According to r2SCAN+U, Sc7IrMo8O32 (C2/m) has an integrated molar absorption coefficient of the strongest IR line of 11039 km/mol per formula unit, a volume-normalized sum of all IR mode intensities of 160.14 km/mol per Å³, a fraction of the total IR intensity in the strongest line of 12 % and a frequency of the highest optical mode at q = 0 neglecting LO–TO splitting of 814 1/cm.